| Compound | Symmetry | Case | Theory | Remark | Result |
|---|---|---|---|---|---|
| AlO8V2Y | I-4 | - | r2SCAN+D3(BJ)-ATM | - | lowest optical phonon frequency at Γ (imaginary shown as negative) -173.9 cm^-1; ⟨ε_∞⟩ 5.083; polarization-averaged long-wavelength refractive index 2.255; birefringence Δn (n_e − n_o) -0.142 |
| In4AlAs2Sb3 | Imm2 | - | PET-OMAD-S (machine-learned potential) | - | lowest optical phonon frequency at Γ (imaginary shown as negative) 34.86 cm^-1; lattice thermal conductivity (κ_xx + κ_yy + κ_zz)/3 at 300 K 6.219 W/(m·K); isotopically pure lattice thermal conductivity κ_pure at 300 K, averaged over x, y and z 6.234 W/(m·K) |
| MoNiAl | P-6m2 | - | GGA-PBEsol | - | lowest optical phonon frequency at Γ (imaginary shown as negative) 57.22 cm^-1 |
| CdHg2S5Zn2 | Imm2 | - | Stillinger-Weber (force field) | - | lowest optical phonon frequency at Γ (imaginary shown as negative) 44.43 cm^-1 |
| BN | Fmm2 | +1.8% shear strain between [001] and [010] | BEEF-vdW | doubtful: it relaxed to a cell whose proportions differ from the given one's by over 8% | lowest optical phonon frequency at Γ (imaginary shown as negative) 764.8 cm^-1 |
| cubic cerium(IV) oxide | - | +1.5% biaxial strain in the (111) plane | optPBE-vdW | - | lowest optical phonon frequency at Γ (imaginary shown as negative) 246.2 cm^-1 |
| AsBaMn | P4/nmm | - | HSEsol | doubtful: it relaxed to a cell whose proportions differ from the given one's by over 8% | lowest optical phonon frequency at Γ (imaginary shown as negative) 58.61 cm^-1 |
| Ca2CdO6S | R-3 | - | PET-OMat-S (machine-learned potential) | - | lowest optical phonon frequency at Γ (imaginary shown as negative) 135.7 cm^-1 |
| dicobalt silicide | Fm-3m | +2% biaxial strain in the (001) plane, other dimensions held | PET-OMat-S (machine-learned potential) | - | lowest optical phonon frequency at Γ (imaginary shown as negative) 214.2 cm^-1 |
| cubic boron monoarsenide | F-43m | +2% biaxial strain in the (110) plane, other dimensions held | GFN1-xTB (tight binding) | - | lowest optical phonon frequency at Γ (imaginary shown as negative) 657.4 cm^-1 |
| Br2O2Sr2Zn | C2/m | -0.5% biaxial strain in the (100) plane | r²SCAN | - | lowest optical phonon frequency at Γ (imaginary shown as negative) 62.21 cm^-1; ⟨ε_∞⟩ 3.513; polarization-averaged long-wavelength refractive index 1.874 |
| Au2Ga2Zn | P-3m1 | - | HSE12s | - | lowest optical phonon frequency at Γ (imaginary shown as negative) 50.71 cm^-1 |